First-principles data

According to scalar-relativistic LDA, the vanadium–iron neutral-atom pair in isolation (collision treated classically, repulsive wall only, lowest state found, as a function of relative translational energy) (remark: not checked against measurements) has a momentum-transfer cross section (at 100 eV) of 2.74 Å², a momentum-transfer cross section (at 300 eV) of 1.75 Å², a momentum-transfer cross section (at 1000 eV) of 0.987 Å² and a momentum-transfer cross section (at 3000 eV) of 0.508 Å². According to optB88-vdW//rev-vdW-DF2, the reaction RuH(PF3)3* → Ru(PF3)3* + H* on Ru/Si-terminated CsCl-type RuSi(110) (remark: the same calculation in rev-vdW-DF2 missed its lab check) has an activation barrier from the adsorbed reactant of 1.08 eV. According to r²SCAN, a Zn atom (bonded to 5 O and 1 H; to 5 O without the defect; 1.75 Å from the defect) at interstitial H (charge -1; as H on metal; nearest metals Zn at 1.7 Å, Zn at 1.7 Å, Zn at 1.8 Å, Zn at 2.8 Å and In at 3.2 Å) in amorphous In-Zn oxide (In:Zn = 1:2) (remark: such values missed their lab check; a learned potential made the glass; it may ionize in a larger cell; usually not the lowest form at this charge) has a quadrupole coupling C_Q of ⁶⁷Zn of 18.0 MHz and a field-gradient asymmetry η of 0.14. At the ωB97M-V//ωB97X-D3(BJ) level, gaseous AlHMe⁻ (anion of: hydrido(methyl)aluminium) shows a ground-state spin multiplicity of 1. According to HISS, H_i point defect near the interface of a-Al2O3 on a-InGaZnO4 (host a-InGaZnO4, depth from interface 2: 0.4 Å, bonded neighbors: 1 O at q = +1, 1 In at q = -1, Fermi level: VBM of a-InGaZnO4, reservoir: H2 molecules) (remark: one site in one model; not checked against measurements) has a formation energy (charge +1) of -4.03 eV. According to rev-vdW-DF2, the reaction RuCp(CO)* → Ru(Cp)* + CO* on Ru(0001) has a Ru-C distance in the transition state (breaking bond) of 3.20 Å, a magnitude of the transition state's imaginary frequency (rigid slab) of 13 cm-1, a net Bader charge on the adsorbate in the transition state of -0.18 e and a zero-point correction to the forward barrier of -0.01 eV. According to GGA-PBEsol, perovskite SrTiO3 with 1 Hf for Ti in 4 formula units ((111) film at -2% biaxial strain, space group P1, pseudocubic axes a ≤ b ≤ c) (remark: not checked against measurements; for one orientation of the dopants; omits the quantum motion that keeps real SrTiO3 non-polar; includes local shifts around the defects) has a mean polar displacement of Ti along a of 0.017 Å, a mean polar displacement of Ti along b of 0.001 Å and a mean polar displacement of Ti along c of 0.064 Å. According to r2SCAN+rVV10, Pca2_1 Hf0.5Zr0.5O2:(Y,Gd) with 3.12% Y and 3.12% Gd on the cation sublattice and 1.56% charge-compensating V_O on the O sublattice (stress-free, one SQS (Hf15Zr15YGdO63), homogeneous switching, polar layers become spacers and spacers become polar) (remark: 4f levels left out) has a volume per cation site (at the transition state) of 33.87 Å³ and a computed band gap (at the transition state) of 4.1 eV. At the HSE06 on r2SCAN geometries level, a Ga atom (bonded to 4 O at 1.84 to 1.86 Å) in amorphous InGaZnO_x (In/Ga/Zn molar ratio 1/3/2) (defect-free, melt-quenched sample 2) (remark: such values missed their lab check; a learned potential made the glass) shows a quadrupole coupling C_Q of ⁷¹Ga of 14.0 MHz. According to LDA, t-phase ZrO2 (P42/nmc) with 6.25% Co (cation-site basis) and 3.12% compensating O vacancies (O-site basis) (0 GPa, Zr30Co2O62 quasirandom supercell, single configuration) (remark: not checked against measurements) has a shortest edge of the pseudocubic cell of 5.026 Å, a middle edge of the pseudocubic cell of 5.029 Å and a longest edge of the pseudocubic cell of 5.085 Å. According to RPBE//r2SCAN+rVV10, the etch step (*N)2(*NH)Si(SH) + HF(g) + H2O(g) → (*N)2(*NH)SiF + H2O(g) + H2S(g) (HF replacing SH, with H2O as the proton's relay) on (0001)-oriented β-Si3N4 covered by NH2 and NH species at respective areal densities of 6.0 and 6.0 per nm² (in-plane cell area of 1.50 nm²) (remark: r2SCAN+rVV10 missed its lab check on barriers; a barrierless path may exist; a higher saddle may lie on the way; a lower adsorbed state, with the proton already passed, may exist) has an activation barrier (from the adsorbed state) of 1.91 eV. According to harmonic transition-state theory on rev-vdW-DF2, the reaction Ta(NH)F* → Ta(HF)N* on N-terminated ε-TaN(10-11) (remark: this method missed its lab check on barriers; no saddle, and the path may rise further) has a log10 of the forward rate constant in s⁻¹ (200 °C) of -18.6, a log10 of the forward rate constant in s⁻¹ (300 °C) of -12.9 and a log10 of the forward rate constant in s⁻¹ (400 °C) of -8.9.